(001) tetragonal intermetallic Pt8Sn surface in #139, 4.0-Å-thick slab by r2SCAN+SOC => work function Φ 5.39 eV